| formula | space group | system | theory | calculated band gap [eV] |
|---|---|---|---|---|
| Ge₃Si₂C | P3m1, No. 156 | +2% biaxial strain in the (10-10) plane | LAK | 0.00 |